compound & space group & system & method & remark & result \\
\hline
Zr$_{2}$VRu$_{3}$Si$_{3}$ & No. 38 & (001) in-plane biaxial strain of -1% & BLYP & - & electronic DOS in a window of about ±0.2 eV centered on the Fermi energy 0.613 states/eV per atom; near-E$_{F}$ spin polarization 12.19 %; highest spin moment of any atom 0.813 μ_B \\
Zr$_{2}$Nb$_{3}$N$_{5}$ & No. 166 & at 4.5 gigapascals & DFT-PBE & doubtful & electronic DOS in a window of about ±0.2 eV centered on the Fermi energy 0.458 states/eV per atom \\
Ba$_{4}$BiSb & No. 107 & (001) in-plane biaxial strain of -3% & DFT (LDA) & doubtful & electronic DOS in a window of about ±0.2 eV centered on the Fermi energy 0.744 states/eV per atom \\
Sn2CdSeTe2 & P3m1 & on the lattice of Sn2GeSeTe2 & DFT-r2SCAN & doubtful & electronic DOS in a window of about ±0.2 eV centered on the Fermi energy 0.060 states/eV per atom \\
LiPdAl$_{2}$ & No. 225 & - & DFT-PBE & - & electronic DOS in a window of about ±0.2 eV centered on the Fermi energy 0.225 states/eV per atom; avg. Fermi velocity v$_{F}$ 10.75 10⁵ m/s \\
AgW$_{2}$O$_{6}$ & No. 225 & - & WC & - & electronic DOS in a window of about ±0.2 eV centered on the Fermi energy 0.156 states/eV per atom \\
CaCr$_{2}$PAs & No. 107 & - & PW91 & - & electronic DOS in a window of about ±0.2 eV centered on the Fermi energy 0.893 states/eV per atom; near-E$_{F}$ spin polarization 30.26 %; highest spin moment of any atom 1.210 μ_B \\
gold (Au) & - & (001) in-plane biaxial strain of +1.5% & DFT-PBEsol & - & electronic DOS in a window of about ±0.2 eV centered on the Fermi energy 0.295 states/eV per atom; avg. Fermi velocity v$_{F}$ 13.15 10⁵ m/s \\
niobium phosphide (NbP) & No. 194 & starting model isostructural with NiAs & AM05 & - & electronic DOS in a window of about ±0.2 eV centered on the Fermi energy 0.393 states/eV per atom; energy relative to the I41md phase 55.45 meV per atom \\
MgCuO₂ & No. 187 & - & WC & - & electronic DOS in a window of about ±0.2 eV centered on the Fermi energy 0.462 states/eV per atom; avg. Fermi velocity v$_{F}$ 2.900 10⁵ m/s \\
ordered Si$_{0.5}$Ge$_{0.2}$Sn$_{0.3}$ & No. 160 & at 1.5 gigapascals & DFT (LDA) & doubtful & electronic DOS in a window of about ±0.2 eV centered on the Fermi energy 0.110 states/eV per atom \\
Heusler MnRu2Si & Fm-3m & -1.5% biaxial strain in the (001) plane & RPBE & - & electronic DOS in a window of about ±0.2 eV centered on the Fermi energy 0.554 states/eV per atom; avg. Fermi velocity v$_{F}$ 3.023 10⁵ m/s; near-E$_{F}$ spin polarization 95.52 %; highest spin moment of any atom 2.791 μ_B \\